{"formula": "Fm-3m CdF2(110) on P2/c InTaO4(110)", "xc": "r2SCAN+rVV10 with HSE06 band edges", "valence band offset ΔEv (positive if lower in InTaO4) [eV]": -1.52, "conduction band offset ΔEc (positive if lower in InTaO4) [eV]": -1.65}